DFT results

formula & symmetry & case & theory & site-averaged isomer shift δIS (rel. to InSb) [mm/s] \\
\hline
AuSb & Cm, No. 8 & 121Sb Mössbauer effect & DFT-r2SCAN & -2.09 \\
Sr3AlSb3 & Pnma, No. 62 & 121Sb Mössbauer effect & r²SCAN+rVV10 & 1.17 \\
TaSbO5 & P2_1/m, No. 11 & 121Sb Mössbauer effect & DFT-r2SCAN & 7.58 \\
Cs6TlSb3 & P21/m & 121Sb Mössbauer spectrum & r²SCAN+rVV10 & 0.34 \\